Simulation summary

Within AMSET without the carriers' screening of phonons (r2SCAN's bands fitted to HSE06's, with spin-orbit coupling), ordered Mg3As1.5P0.5 [Ia-3] is found to have an AMSET peak σS² along the most favourable axis divided by σS² along the least favourable axis at equal n-type doping and 900 K of 1.0, a (S²σ)_max along the best-performing axis (n-type, T = 900 K, AMSET) of 14.1 μW/(cm K²), an electrical conductivity σ calculated with AMSET for 10¹⁹ cm⁻³ electron doping at 900 K of 43 S/cm and an electron drift mobility μ computed using AMSET at a carrier density of 10¹⁹ cm⁻³ and 900 K of 27 cm²/(V s).
O5V2 [P4/n] (temperature: 900, carriers: electrons, doping: 19) was studied in DFT (r2SCAN), where its AMSET peak σS² along the most favourable axis divided by σS² along the least favourable axis at equal n-type doping and 900 K equals 202.3, its zT_max (n-type, 900 K, assumed κ_lat) equals 0.39, its CBM deformation potential E_def equals 1.4 eV and its electronic contribution to the dielectric constant as entered in AMSET equals 5.6.